DFT results

We ran ωB97M-V//r2SCAN+rVV10 on tricarbonyl(trimethylenemethane)ruthenium adsorbed on a full inhibitor layer of butyl(dimethylamino)dimethylsilane (bound by SiMe2(nBu)(NMe2) + H* → SiC6H15* + C2H7N; 2.1 per nm²) on non-crystalline SiO2 with 4.1 surface OH groups per square nanometer (A = 1.45 nm² per cell) (remark: not checked against measurements; one patch of a glass that a learned potential made; the slab has a lower form) and found that its E_ads of the molecule (negative = bound) is -0.47 eV.